Relaxed structures from a DFT study of interstitial O near the interface of amorphous HfO2 on amorphous In2O3

They can include metastable forms and reference structures, such as a clean host or a free molecule. Learned potentials proposed many of the starting structures, and made any amorphous part.

A periodic cell (Hf40In52O159, charge -1, net moment 1 μB), relaxed in r2SCAN:
251
Lattice="11 0 0 0 11 0 0 0 26.2338" pbc="T T T"
Hf 7.662 8.29 0.189
O 9.512 7.258 0.291
O 10.932 4.599 0.393
Hf 5.643 5.533 0.354
In 1.808 5.65 0.539
O 3.898 6.41 0.494
O 5.473 9.421 0.529
O 0.982 0.911 0.57
In 9.796 0.24 0.75
O 7.689 0.988 0.926
O 2.676 3.681 1.005
O 2.548 9.752 1.089
In 0.702 2.934 1.397
In 3.904 8.258 1.404
In 5.651 0.355 1.469
O 3.727 1.304 1.624
O 6.653 7.106 1.607
O 8.645 9.418 1.692
In 10.75 8.323 1.825
O 9.867 2.045 1.958
O 1.647 7.303 2.033
In 7.849 2.889 2.055
O 5.558 4.628 2.13
In 2.042 0.223 2.449
O 6.024 2.051 2.721
In 4.15 3.108 2.718
O 0.974 4.822 2.896
O 0.152 10.204 3.036
O 8.188 4.694 3.17
O 1.318 2.012 3.31
In 7.454 9.252 3.338
In 6.424 6.02 3.447
O 4.262 7.512 3.389
O 5.598 10.25 3.379
In 10.107 5.377 3.608
O 10.111 7.495 3.735
In 2.338 6.455 3.801
In 10.241 1.502 3.971
O 8.202 2.012 4.138
O 3.462 4.554 4.185
O 7.175 7.627 4.487
O 2.638 10.59 4.502
In 6.3 0.987 4.627
O 4.271 2.047 4.695
In 1.546 3.643 4.667
O 10.399 3.49 4.821
In 4.222 9.094 4.836
In 0.748 9.589 4.989
O 7.885 10.45 4.982
O 2.225 8.074 5.265
In 8.188 3.693 5.42
O 6.336 5.086 5.419
O 1.257 5.623 5.578
In 8.946 7.581 5.639
O 10.71 0.493 5.705
O 9.185 5.554 5.677
In 4.746 3.753 5.846
In 3.151 0.899 6.153
O 6.636 2.472 6.247
O 5.066 10.755 6.227
O 1.795 2.593 6.453
O 10.362 8.921 6.476
O 4.598 7.963 6.629
In 8.984 10.584 6.687
In 10.721 4.938 6.976
In 2.589 6.763 6.987
In 5.987 6.382 7.164
O 7.565 7.927 7.19
O 4.138 5.241 7.261
O 4.166 2.365 7.508
O 9.636 3.124 7.477
In 0.298 1.627 7.555
O 1.861 10.93 7.649
In 5.968 1.402 7.896
In 5.703 9.37 7.884
O 1.518 5.032 8.137
O 7.386 10.805 8.1
O 10.045 6.449 8.29
O 10.107 0.13 8.416
In 2.93 3.646 8.569
O 7.258 5.172 8.605
O 1.668 7.721 8.571
In 0.381 9.325 8.579
In 8.255 7.19 9.076
O 5.913 7.674 9.107
O 4.688 10.974 9.055
O 1.476 2.192 9.389
In 8.696 3.53 9.359
In 2.648 0.383 9.636
O 6.606 2.395 9.631
In 0.652 6.096 9.688
O 9.563 8.873 9.685
In 8.604 10.822 10.005
O 10.412 4.419 10.088
O 4.026 4.215 10.195
In 6.018 4.487 10.182
O 1.341 9.999 10.457
O 9.317 1.825 10.642
In 5.562 0.834 10.899
O 6.661 10.014 10.867
In 0.34 2.89 11.115
O 7.912 7.322 11.173
O 3.558 7.439 11.249
In 5.66 8.02 11.165
O 7.809 4.268 11.32
O 3.583 1.164 11.375
O 0.462 7.155 11.441
O 1.676 4.711 11.574
O 5.724 5.917 11.727
In 9.688 8.276 11.8
In 1.99 8.61 11.868
In 3.649 5.429 11.975
O 9.035 10.292 12.057
In 8.279 2.596 12.447
O 6.733 1.195 12.523
In 7.654 5.885 12.733
O 0.941 1.582 12.753
O 10.223 3.678 12.909
In 0.207 5.51 12.928
In 3.014 2.277 13.077
O 4.473 3.705 13.119
O 5.833 8.662 13.199
In 7.194 10.251 13.221
O 0.207 9.041 13.286
In 10.487 10.987 13.338
O 9.494 6.796 13.394
O 3.126 9.083 13.552
O 9.266 1.561 14.027
O 7.213 3.487 14.191
O 1.624 3.89 14.238
O 3.969 6.09 14.159
O 3.648 1.023 14.614
Hf 0.121 2.646 14.624
O 6.71 6.022 14.576
O 0.777 6.412 14.735
Hf 4.523 8.096 14.723
O 8.748 9.295 14.665
Hf 5.407 4.315 14.811
In 2.249 10.435 14.835
O 6.9 0.346 15.149
O 0.502 0.539 15.149
Hf 10.444 8.022 15.123
Hf 2.434 5.497 15.524
Hf 7.941 2.201 15.626
O 9.688 3.632 15.669
O 1.209 8.817 15.707
O 6.175 8.419 15.85
O 3.606 3.856 15.937
O 3.871 9.75 16.077
Hf 4.929 0.622 16.199
O 5.904 2.596 16.262
O 9.234 6.527 16.261
O 3.344 7.175 16.336
Hf 7.153 6.828 16.447
Hf 8.09 10.068 16.48
O 9.149 0.824 16.593
O 0.898 2.438 16.62
O 5.706 5.353 16.711
O 10.053 9.348 16.878
Hf 9.399 4.737 17.304
Hf 0.096 0.758 17.417
O 1.743 5.045 17.368
Hf 2.267 8.511 17.386
O 8.044 3.221 17.484
O 6.257 10.72 17.478
O 3.67 1.159 17.636
Hf 2.58 3.111 17.66
O 7.846 8.361 17.753
O 1.536 10.412 17.859
Hf 6.245 3.977 18.007
O 0.662 7.468 18.117
O 7.656 5.606 18.238
O 4.408 3.424 18.562
O 10.617 4.434 18.795
Hf 9.912 8.593 18.79
O 8.499 10.369 18.796
O 1.504 1.654 18.965
O 10.083 1.552 19.051
Hf 6.577 9.653 19.109
O 3.16 9.024 19.198
Hf 2.935 0.131 19.39
Hf 1.225 5.803 19.364
O 5.851 7.813 19.357
O 2.142 3.874 19.639
O 3.163 6.256 19.559
O 9.084 7.141 19.88
O 4.966 10.667 19.93
O 6.142 4.444 20.074
Hf 0.252 2.904 20.156
Hf 7.154 6.36 20.215
O 10.528 9.862 20.211
Hf 8.946 0.578 20.428
Hf 4.118 3.654 20.539
Hf 4.044 7.654 20.506
O 7.225 1.782 20.608
O 0.548 7.359 20.638
O 3.684 1.683 20.799
O 7.23 10.206 21.008
O 0.304 4.861 21.193
O 1.947 10.726 21.218
O 8.441 5.073 21.277
O 9.599 2.444 21.382
O 5.485 6.609 21.483
Hf 5.638 0.757 21.56
Hf 0.865 9.05 21.704
Hf 9.927 6.471 21.819
Hf 7.48 3.444 21.898
O 1.112 2.418 21.996
O 3.211 4.702 21.982
O 7.806 7.54 21.958
O 2.801 8.044 22.039
O 5.39 2.856 22.152
O 9.365 0.063 22.371
O 10.036 8.449 22.557
Hf 2.529 1.041 22.83
Hf 8.06 9.505 22.814
O 4.278 10.916 22.781
Hf 1.358 4.404 23.027
O 6.492 4.782 23.223
O 0.68 6.413 23.203
O 6.771 0.408 23.35
Hf 10.263 1.719 23.316
Hf 6.485 6.813 23.372
O 6.127 8.849 23.524
O 8.248 2.742 23.597
Hf 4.467 4.398 23.637
O 0.86 0.545 23.842
O 3.01 2.819 23.808
O 1.132 8.987 23.799
O 9.26 6.157 23.873
O 4.554 6.444 23.917
O 10.822 3.568 24.026
Hf 2.631 7.307 24.01
O 2.517 5.211 24.516
O 8.605 8.725 24.598
Hf 5.094 10.259 24.618
Hf 10.48 7.764 24.668
O 3.16 0.449 24.896
O 3.493 8.921 24.925
O 9.429 1.055 25.075
Hf 7.463 1.546 25.114
In 9.355 4.578 25.255
O 6.854 6.665 25.385
O 4.964 3.931 25.537
Hf 1.701 10.16 25.478
O 7.257 10.25 25.511
O 5.476 1.136 25.626
O 1.278 7.329 25.62
In 3.563 2.263 25.887
O 7.795 3.547 26.195
O 10.827 9.53 26.196

A periodic cell (Hf40In52O159, charge -1, net moment 1 μB), relaxed in r2SCAN:
251
Lattice="11 0 0 0 11 0 0 0 26.2338" pbc="T T T"
Hf 5.531 5.553 0.312
O 9.669 7.061 0.28
Hf 7.864 7.94 0.266
O 10.914 4.527 0.41
O 3.797 6.441 0.432
O 0.958 0.872 0.532
In 1.734 5.628 0.587
O 5.164 9.626 0.571
In 9.76 0.189 0.682
O 7.669 0.855 0.797
O 2.652 3.676 0.971
O 2.545 9.776 1.074
In 0.69 2.868 1.371
In 5.661 0.484 1.485
In 3.721 8.178 1.507
O 3.71 1.342 1.616
O 6.516 7.133 1.558
O 8.693 9.306 1.663
O 9.834 1.964 1.923
In 10.812 8.365 1.889
In 7.902 2.929 2.047
O 5.47 4.693 2.093
O 1.69 7.335 2.069
In 2.052 0.227 2.464
O 6.056 2.155 2.666
In 4.126 3.146 2.714
O 8.208 4.828 2.928
O 1.005 4.87 2.878
O 0.171 10.214 3.064
O 1.299 2.016 3.277
In 7.479 9.313 3.322
O 5.636 10.312 3.336
In 6.435 6.01 3.431
O 4.26 7.504 3.434
In 10.096 5.355 3.575
O 10.163 7.474 3.73
In 2.316 6.451 3.875
In 10.205 1.47 3.956
O 8.186 2.116 4.122
O 3.454 4.547 4.208
O 7.214 7.644 4.417
O 2.663 10.597 4.486
In 6.319 1.031 4.618
O 4.315 2.045 4.668
O 10.393 3.478 4.736
In 1.525 3.639 4.662
In 4.24 9.101 4.865
O 7.952 10.539 4.924
In 0.777 9.625 5.045
O 2.236 8.089 5.306
O 6.385 5.062 5.393
In 8.256 3.65 5.58
O 1.267 5.614 5.607
In 8.966 7.575 5.607
O 10.703 0.505 5.705
O 9.213 5.543 5.657
In 4.768 3.754 5.843
In 3.176 0.902 6.148
O 5.079 10.733 6.209
O 6.65 2.451 6.279
O 1.802 2.582 6.432
O 10.363 8.92 6.483
O 4.617 7.944 6.644
In 8.979 10.565 6.696
In 10.743 4.992 7.018
In 2.629 6.771 7.031
In 6.021 6.367 7.151
O 7.583 7.918 7.16
O 4.175 5.23 7.269
O 9.621 3.155 7.43
In 0.312 1.621 7.547
O 4.176 2.357 7.495
O 1.865 10.918 7.628
In 5.971 1.388 7.92
In 5.703 9.359 7.898
O 7.386 10.785 8.108
O 1.556 5.048 8.155
O 10.078 6.491 8.32
O 10.11 0.139 8.417
In 2.952 3.638 8.573
O 7.285 5.162 8.595
O 1.696 7.731 8.611
In 0.376 9.313 8.589
In 8.262 7.204 9.076
O 5.955 7.662 9.115
O 4.688 10.963 9.059
O 1.488 2.188 9.379
In 8.696 3.518 9.356
In 2.647 0.372 9.628
O 6.611 2.394 9.647
In 0.69 6.093 9.722
O 9.559 8.885 9.697
O 10.437 4.396 10.025
In 8.606 10.827 10.01
O 4.04 4.206 10.206
In 6.032 4.499 10.177
O 1.327 10.012 10.472
O 9.325 1.826 10.649
In 5.561 0.835 10.911
O 6.658 10.015 10.889
In 0.348 2.894 11.104
O 7.921 7.324 11.185
In 5.673 8.019 11.173
O 7.825 4.278 11.32
O 3.57 7.442 11.253
O 3.579 1.15 11.379
O 0.466 7.166 11.465
O 1.672 4.734 11.561
O 5.732 5.914 11.736
In 9.691 8.282 11.809
In 2.001 8.617 11.863
In 3.656 5.429 11.972
O 9.035 10.297 12.069
In 8.278 2.6 12.443
O 6.731 1.201 12.538
In 7.665 5.886 12.739
O 0.95 1.597 12.752
O 10.229 3.687 12.899
In 0.216 5.517 12.945
In 3.026 2.268 13.073
O 4.47 3.708 13.126
O 5.835 8.66 13.213
In 7.194 10.252 13.221
In 10.509 0.01 13.308
O 0.205 9.055 13.304
O 9.502 6.802 13.409
O 3.125 9.08 13.558
O 9.272 1.568 14.026
O 7.215 3.497 14.192
O 1.62 3.91 14.237
O 3.974 6.09 14.165
O 3.649 1.022 14.621
Hf 0.123 2.656 14.618
O 6.715 6.029 14.582
Hf 4.525 8.095 14.724
O 8.727 9.275 14.683
Hf 5.409 4.323 14.809
O 0.781 6.424 14.75
In 2.247 10.435 14.833
O 0.502 0.546 15.144
Hf 10.445 8.034 15.124
O 6.898 0.351 15.156
Hf 2.436 5.504 15.524
Hf 7.942 2.205 15.62
O 9.691 3.643 15.665
O 1.212 8.823 15.72
O 3.604 3.857 15.938
O 6.163 8.42 15.869
O 3.866 9.754 16.086
Hf 4.933 0.619 16.198
O 5.905 2.601 16.265
O 9.238 6.536 16.273
O 3.348 7.176 16.343
Hf 7.153 6.835 16.448
Hf 8.088 10.072 16.48
O 9.145 0.83 16.592
O 0.899 2.443 16.616
O 5.705 5.358 16.712
O 10.061 9.375 16.886
Hf 9.399 4.744 17.298
Hf 0.095 0.753 17.401
O 1.746 5.05 17.371
Hf 2.278 8.515 17.388
O 8.047 3.227 17.48
O 6.255 10.716 17.485
O 3.675 1.163 17.639
Hf 2.58 3.116 17.649
O 7.853 8.366 17.755
O 1.535 10.412 17.869
Hf 6.248 3.98 18
O 0.666 7.475 18.122
O 7.651 5.61 18.246
O 4.41 3.433 18.557
O 10.619 4.438 18.789
Hf 9.917 8.598 18.788
O 8.498 10.369 18.803
O 10.086 1.544 19.041
O 1.505 1.658 18.96
Hf 6.586 9.653 19.115
O 3.176 9.034 19.203
Hf 2.937 0.138 19.376
Hf 1.228 5.808 19.36
O 5.855 7.816 19.37
O 2.146 3.878 19.634
O 3.159 6.275 19.561
O 9.07 7.163 19.883
O 4.98 10.685 19.928
Hf 0.248 2.907 20.133
O 6.151 4.427 20.085
Hf 7.15 6.365 20.224
O 10.52 9.866 20.225
Hf 8.962 0.559 20.428
Hf 4.116 3.636 20.528
Hf 4.045 7.662 20.519
O 7.228 1.764 20.599
O 0.53 7.374 20.638
O 3.675 1.678 20.787
O 7.23 10.206 21.033
O 0.306 4.87 21.182
O 8.464 5.072 21.246
O 1.934 10.722 21.21
O 9.602 2.438 21.363
O 5.479 6.611 21.499
Hf 5.662 0.732 21.553
Hf 0.858 9.053 21.709
Hf 7.472 3.453 21.836
Hf 9.918 6.481 21.808
O 1.107 2.428 21.98
O 3.223 4.701 21.968
O 7.825 7.516 21.979
O 2.795 8.036 22.051
O 5.397 2.808 22.156
O 9.348 0.064 22.374
O 10.021 8.468 22.593
O 4.257 10.922 22.727
Hf 2.498 1.051 22.797
Hf 8.042 9.503 22.87
Hf 1.349 4.399 23.009
O 6.474 4.777 23.146
O 0.687 6.422 23.192
Hf 10.226 1.726 23.3
Hf 6.491 6.808 23.384
O 6.087 8.831 23.419
O 6.796 0.298 23.489
O 8.232 2.756 23.543
Hf 4.469 4.38 23.609
O 0.832 0.553 23.827
O 3.011 2.809 23.785
O 1.124 8.987 23.805
O 9.27 6.186 23.86
O 10.802 3.578 24.014
O 4.586 6.418 24
Hf 2.628 7.271 24.02
O 2.52 5.185 24.485
Hf 4.994 10.263 24.535
Hf 10.5 7.788 24.644
O 8.553 8.802 24.733
O 3.139 0.454 24.858
O 3.459 8.92 24.885
O 9.333 1.009 25.02
Hf 7.423 1.697 25.113
In 9.372 4.64 25.261
O 6.967 6.438 25.375
O 4.99 3.891 25.51
Hf 1.688 10.172 25.463
O 5.476 1.112 25.587
O 1.277 7.293 25.611
In 3.555 2.264 25.865
O 6.34 9.375 25.966
O 7.849 3.511 26.17
O 10.831 9.473 26.197

A periodic cell (Hf40In52O159, charge -1, net moment 1 μB), relaxed in r2SCAN:
251
Lattice="11 0 0 0 11 0 0 0 26.2338" pbc="T T T"
O 9.662 7.055 0.236
Hf 5.66 5.43 0.34
Hf 7.842 7.941 0.253
O 10.943 4.536 0.407
O 3.932 6.363 0.449
O 0.98 0.869 0.53
In 1.804 5.604 0.52
In 9.758 0.184 0.678
O 7.66 0.855 0.792
O 2.668 3.652 0.967
O 5.611 9.337 1.039
O 2.606 9.78 1.066
In 0.699 2.88 1.397
In 5.64 0.413 1.513
In 3.741 8.138 1.458
O 3.712 1.312 1.615
O 6.737 6.855 1.552
O 8.668 9.298 1.642
O 9.846 1.951 1.921
In 10.816 8.323 1.87
O 1.718 7.287 2.03
In 7.888 2.862 2.085
O 5.512 4.576 2.125
In 2.059 0.197 2.477
O 6.058 2.058 2.71
In 4.133 3.086 2.746
O 1.007 4.82 2.888
O 0.186 10.172 3.047
O 8.197 4.677 3.138
O 1.313 1.991 3.285
In 7.426 9.286 3.292
O 4.293 7.452 3.402
O 5.574 10.284 3.436
In 6.412 5.95 3.468
In 10.114 5.334 3.604
O 10.157 7.447 3.7
In 2.342 6.409 3.846
In 10.23 1.443 3.961
O 8.206 2.002 4.143
O 3.462 4.52 4.213
O 7.2 7.616 4.391
O 2.658 10.572 4.504
In 6.318 0.977 4.666
O 4.302 2.023 4.694
In 1.532 3.616 4.681
O 10.398 3.445 4.757
In 4.244 9.067 4.849
O 7.929 10.438 4.946
In 0.778 9.586 5.038
O 2.246 8.05 5.268
O 6.365 5.055 5.43
In 8.242 3.651 5.492
O 1.258 5.596 5.596
In 8.94 7.574 5.587
O 10.716 0.469 5.706
O 9.217 5.543 5.666
In 4.764 3.731 5.867
In 3.172 0.876 6.169
O 6.656 2.45 6.273
O 5.082 10.74 6.253
O 1.807 2.561 6.447
O 10.364 8.887 6.474
O 4.61 7.939 6.639
In 8.985 10.543 6.693
In 10.729 4.977 7.022
In 2.615 6.753 7.015
In 6.006 6.36 7.173
O 7.574 7.904 7.159
O 4.159 5.221 7.279
O 9.629 3.14 7.438
O 4.177 2.347 7.516
In 0.302 1.615 7.551
O 1.864 10.903 7.646
In 5.977 1.38 7.92
In 5.7 9.354 7.898
O 7.393 10.778 8.112
O 1.545 5.035 8.153
O 10.074 6.48 8.329
O 10.111 0.123 8.414
In 2.945 3.632 8.582
O 7.278 5.162 8.608
O 1.696 7.72 8.6
In 0.381 9.306 8.589
In 8.261 7.198 9.074
O 5.947 7.662 9.117
O 4.689 10.957 9.076
In 8.695 3.518 9.348
O 1.484 2.181 9.386
In 2.647 0.367 9.637
O 6.613 2.389 9.648
In 0.687 6.089 9.72
O 9.559 8.879 9.696
O 10.428 4.399 10.042
In 8.608 10.824 10.007
O 4.037 4.201 10.214
In 6.03 4.489 10.186
O 1.323 10.007 10.477
O 9.326 1.822 10.648
In 5.559 0.832 10.911
O 6.661 10.012 10.899
In 0.343 2.891 11.102
O 7.918 7.324 11.185
In 5.674 8.018 11.175
O 7.824 4.276 11.322
O 3.57 7.444 11.258
O 3.578 1.151 11.386
O 0.467 7.165 11.463
O 1.672 4.73 11.563
O 5.731 5.913 11.74
In 9.69 8.282 11.805
In 1.999 8.616 11.867
In 3.654 5.432 11.97
O 9.036 10.298 12.068
In 8.277 2.598 12.438
O 6.727 1.205 12.539
In 7.666 5.884 12.738
O 0.947 1.6 12.755
O 10.226 3.688 12.901
In 0.213 5.518 12.94
In 3.023 2.276 13.069
O 4.467 3.715 13.13
O 5.832 8.662 13.217
In 7.192 10.254 13.215
In 10.508 0.015 13.304
O 0.201 9.058 13.304
O 9.501 6.805 13.408
O 3.122 9.087 13.561
O 9.268 1.571 14.025
O 7.211 3.507 14.188
O 1.617 3.916 14.238
O 3.975 6.098 14.167
O 3.647 1.032 14.619
Hf 0.119 2.662 14.615
O 6.717 6.039 14.583
O 0.78 6.433 14.744
Hf 4.523 8.103 14.723
O 8.722 9.278 14.683
Hf 5.407 4.335 14.807
In 2.243 10.446 14.83
O 0.497 0.553 15.145
Hf 10.443 8.04 15.117
O 6.894 0.36 15.152
Hf 2.433 5.513 15.52
Hf 7.938 2.216 15.615
O 9.687 3.652 15.661
O 1.208 8.832 15.716
O 3.6 3.868 15.938
O 6.157 8.43 15.875
O 3.86 9.765 16.088
Hf 4.931 0.63 16.192
O 5.901 2.611 16.263
O 9.239 6.546 16.272
O 3.344 7.184 16.344
Hf 7.152 6.846 16.445
Hf 8.086 10.084 16.474
O 9.139 0.843 16.593
O 0.89 2.453 16.615
O 5.702 5.37 16.712
O 10.062 9.396 16.884
Hf 9.399 4.754 17.293
Hf 0.086 0.763 17.398
O 1.737 5.061 17.368
Hf 2.275 8.529 17.38
O 8.044 3.24 17.475
O 6.256 10.727 17.478
O 3.668 1.179 17.631
Hf 2.574 3.127 17.644
O 7.859 8.379 17.753
O 1.53 10.426 17.866
Hf 6.245 3.991 17.997
O 0.664 7.489 18.12
O 7.652 5.622 18.242
O 4.403 3.449 18.552
O 10.612 4.452 18.793
Hf 9.914 8.613 18.781
O 8.496 10.384 18.806
O 10.079 1.557 19.047
O 1.497 1.672 18.956
Hf 6.585 9.669 19.11
O 3.171 9.047 19.199
Hf 2.931 0.155 19.363
Hf 1.225 5.82 19.354
O 5.854 7.831 19.353
O 2.136 3.89 19.633
O 3.161 6.272 19.562
O 9.08 7.171 19.881
O 4.979 10.713 19.901
Hf 0.24 2.921 20.132
O 6.15 4.441 20.08
Hf 7.157 6.378 20.211
O 10.513 9.873 20.228
Hf 8.955 0.572 20.43
Hf 4.107 3.66 20.52
Hf 4.045 7.673 20.5
O 7.223 1.783 20.59
O 0.547 7.383 20.637
O 3.669 1.7 20.772
O 7.219 10.224 21.036
O 0.3 4.882 21.189
O 8.46 5.087 21.246
O 1.917 10.745 21.196
O 9.587 2.457 21.372
Hf 5.65 0.759 21.526
O 5.487 6.632 21.474
Hf 0.868 9.064 21.701
Hf 7.469 3.468 21.837
Hf 9.927 6.49 21.805
O 1.094 2.448 21.98
O 3.21 4.709 21.973
O 7.833 7.532 21.98
O 2.818 8.069 22.046
O 5.385 2.822 22.148
O 9.338 0.082 22.381
O 10.041 8.48 22.588
O 4.235 10.91 22.669
Hf 2.47 1.063 22.783
Hf 8.067 9.504 22.865
Hf 1.344 4.412 23.017
O 6.459 4.79 23.128
O 0.721 6.447 23.188
Hf 10.207 1.753 23.311
Hf 6.473 6.817 23.366
O 6.114 8.855 23.429
O 6.764 0.34 23.492
O 8.207 2.777 23.562
Hf 4.462 4.383 23.608
O 0.81 0.58 23.83
O 2.992 2.819 23.786
O 9.31 6.19 23.847
O 1.159 9.015 23.804
O 4.563 6.431 23.938
O 10.79 3.601 24.018
Hf 2.646 7.297 24.01
O 2.524 5.197 24.507
Hf 4.987 10.284 24.455
Hf 10.515 7.798 24.637
O 8.589 8.821 24.72
O 3.135 0.453 24.808
O 9.304 1.045 25.035
O 3.503 8.925 24.959
Hf 7.392 1.714 25.13
In 9.37 4.677 25.295
O 6.974 6.426 25.326
O 5.035 3.801 25.472
Hf 1.695 10.182 25.484
O 5.459 0.99 25.641
O 1.31 7.317 25.612
In 3.543 2.239 25.866
O 6.171 9.19 25.923
O 7.806 3.564 26.217
O 10.843 9.472 26.206

A periodic cell (Hf40In52O159, charge +2), relaxed in HSE06:
251
Lattice="11 0 0 0 11 0 0 0 26.2338" pbc="T T T"
Hf 7.628 8.154 0.128
O 10.889 9.441 0.116
O 9.496 7.077 0.231
O 0.074 4.525 0.325
In 1.92 5.54 0.309
Hf 5.527 5.525 0.316
O 5.837 9.499 0.254
O 1.075 0.78 0.644
O 3.839 6.492 0.579
In 9.854 0.238 0.733
O 7.778 0.793 0.76
O 2.711 3.631 1
O 2.742 9.579 1.218
In 0.746 2.822 1.276
In 5.795 0.378 1.403
In 4.393 8.334 1.427
O 3.842 1.286 1.602
O 6.36 7.203 1.568
O 8.562 9.148 1.636
In 10.533 8.169 1.815
O 9.857 2.174 1.863
In 7.923 3.025 2.024
O 5.572 4.673 2.113
O 1.365 6.46 2.305
In 2.217 0.213 2.469
O 6.155 2.085 2.602
In 4.21 3.15 2.648
O 8.232 4.951 2.803
O 0.883 5.169 2.809
O 10.28 10.7 2.919
O 0.459 9.884 3.137
O 1.38 2.089 3.233
O 5.722 10.262 3.237
In 6.539 6.079 3.403
In 7.622 9.383 3.398
O 4.276 7.724 3.465
In 9.999 5.4 3.68
O 10.041 7.473 3.716
In 10.242 1.641 3.926
O 3.45 4.673 4.112
In 2.593 6.629 4.059
O 8.255 2.319 4.153
In 6.372 1.153 4.545
O 7.262 7.706 4.47
O 2.767 10.677 4.481
O 4.321 2.262 4.581
O 10.558 3.615 4.664
In 1.639 3.717 4.663
In 4.432 9.273 4.949
O 7.937 10.67 4.945
O 6.441 5.168 5.364
In 1.039 9.826 5.429
O 2.402 8.187 5.49
O 1.334 5.693 5.603
O 10.716 0.583 5.671
In 8.256 3.71 5.713
In 9.01 7.595 5.665
In 4.815 3.897 5.809
O 9.256 5.556 5.753
O 5.163 0.052 6.026
In 3.259 1.071 6.064
O 6.627 2.565 6.23
O 1.794 2.636 6.422
O 10.407 8.95 6.485
O 4.882 8.25 6.729
In 9.034 10.619 6.657
In 10.825 4.976 7.072
O 4.242 5.43 7.136
In 6.07 6.502 7.092
In 2.638 6.785 7.131
O 7.719 7.89 7.272
O 4.217 2.509 7.417
O 9.662 3.129 7.368
O 1.907 10.903 7.357
In 0.346 1.579 7.521
In 5.957 1.371 7.76
O 7.458 10.857 8.031
O 1.643 5.031 8.163
In 5.931 9.323 8.252
O 10.188 0.048 8.404
O 10.187 6.483 8.389
In 2.92 3.536 8.616
O 7.375 5.043 8.554
O 1.712 7.692 8.685
In 0.24 9.107 8.662
O 4.642 10.981 8.841
In 8.309 7.021 9.137
O 5.99 7.402 9.138
O 1.521 2.058 9.334
In 8.704 3.411 9.33
In 2.635 0.22 9.485
O 6.587 2.328 9.537
In 0.76 5.968 9.812
O 9.489 8.817 9.757
O 10.524 4.211 9.856
In 8.634 10.767 10.001
In 6.051 4.458 10.106
O 4.059 4.171 10.164
O 6.568 9.848 10.401
O 1.355 9.906 10.373
O 9.296 1.736 10.612
In 5.596 0.717 10.709
In 0.348 2.827 11.123
O 3.636 0.961 11.22
O 7.922 7.187 11.213
In 5.68 7.844 11.18
O 7.83 4.171 11.262
O 3.563 7.359 11.278
O 1.641 4.742 11.514
O 0.424 7.134 11.476
O 5.739 5.773 11.752
In 1.979 8.558 11.834
In 9.636 8.215 11.868
In 3.648 5.347 11.966
O 8.864 10.197 12.095
O 6.699 1.032 12.378
In 8.22 2.488 12.391
O 1.096 1.712 12.761
O 10.193 3.66 12.827
In 7.694 5.724 12.753
In 3.167 2.042 12.906
In 0.221 5.484 13.01
O 4.361 3.651 13.128
O 5.761 8.682 13.113
O 0.137 9.009 13.311
In 7.085 10.216 13.329
O 9.481 6.728 13.441
O 3.059 9.054 13.529
In 10.151 10.769 13.667
O 9.234 1.571 13.994
O 7.14 3.392 14.107
O 3.986 6.064 14.18
O 1.448 4.096 14.3
Hf 0.135 2.646 14.54
O 3.675 0.949 14.575
O 6.752 5.922 14.581
Hf 4.459 8.092 14.713
O 8.747 9.355 14.687
Hf 5.362 4.29 14.795
O 0.8 6.514 14.766
In 2.208 10.43 14.783
O 0.481 0.545 15.115
O 6.873 0.344 15.161
Hf 10.45 7.971 15.173
Hf 2.42 5.51 15.539
Hf 7.928 2.219 15.613
O 9.649 3.602 15.636
O 6.172 8.393 15.746
O 1.162 8.887 15.742
O 3.561 3.844 15.923
O 3.828 9.752 16.067
Hf 4.898 0.609 16.208
O 5.885 2.602 16.252
O 9.206 6.51 16.281
O 3.318 7.22 16.318
Hf 7.121 6.809 16.428
Hf 8.054 10.068 16.539
O 9.132 0.809 16.571
O 0.897 2.445 16.572
O 5.669 5.345 16.693
O 9.994 9.305 16.913
Hf 9.381 4.71 17.278
Hf 0.089 0.793 17.399
O 1.744 5.065 17.39
Hf 2.255 8.557 17.383
O 8.015 3.221 17.469
O 6.222 10.693 17.487
O 3.636 1.157 17.629
Hf 2.554 3.126 17.642
O 7.76 8.352 17.761
O 1.482 10.423 17.912
Hf 6.215 3.978 17.991
O 0.657 7.489 18.134
O 7.624 5.597 18.233
O 4.381 3.428 18.556
O 10.601 4.439 18.783
Hf 9.915 8.597 18.828
O 8.465 10.353 18.821
O 1.484 1.685 18.944
O 10.073 1.539 19.039
Hf 6.551 9.652 19.141
O 3.159 9.04 19.205
Hf 2.906 0.152 19.385
Hf 1.202 5.821 19.358
O 5.816 7.824 19.408
O 2.117 3.889 19.648
O 3.135 6.258 19.598
O 9.045 7.16 19.9
O 4.951 10.703 19.925
Hf 0.227 2.918 20.13
O 6.122 4.444 20.076
Hf 7.135 6.37 20.202
O 10.486 9.876 20.265
Hf 8.945 0.569 20.438
Hf 4.078 3.653 20.52
Hf 4.014 7.662 20.514
O 7.207 1.766 20.616
O 0.496 7.408 20.658
O 3.667 1.684 20.789
O 7.18 10.216 21.071
O 0.271 4.9 21.19
O 1.922 10.735 21.227
O 9.595 2.444 21.344
O 8.406 5.117 21.304
Hf 5.618 0.756 21.532
O 5.468 6.621 21.524
Hf 0.834 9.082 21.741
Hf 7.447 3.455 21.842
Hf 9.888 6.514 21.834
O 1.099 2.454 22.002
O 3.196 4.686 22.004
O 7.793 7.577 21.997
O 5.371 2.833 22.143
O 2.784 8.06 22.066
O 9.333 0.087 22.387
O 10.019 8.49 22.648
Hf 2.474 1.04 22.834
O 4.267 10.92 22.759
Hf 8.051 9.528 22.892
Hf 1.301 4.424 22.985
O 6.468 4.733 23.224
O 0.665 6.447 23.234
Hf 10.246 1.747 23.295
Hf 6.484 6.756 23.36
O 6.797 0.258 23.547
O 8.216 2.688 23.499
Hf 4.455 4.35 23.612
O 6.207 8.775 23.742
O 0.835 0.571 23.837
O 3.027 2.773 23.843
O 9.231 6.248 23.89
O 1.151 9.004 23.861
O 10.747 3.636 23.983
O 4.568 6.396 24.006
Hf 2.638 7.312 24.001
O 2.505 5.2 24.483
Hf 5.051 10.299 24.548
Hf 10.478 7.829 24.681
O 8.646 8.997 24.802
O 3.151 0.376 24.939
O 3.532 8.888 24.942
O 9.437 1.105 25.074
Hf 7.505 1.712 25.122
In 9.417 4.729 25.326
O 6.905 6.495 25.41
O 4.94 3.892 25.54
O 5.53 1.124 25.595
Hf 1.8 10.014 25.614
O 1.304 7.363 25.679
In 3.612 2.2 25.871
O 7.87 3.555 26.146
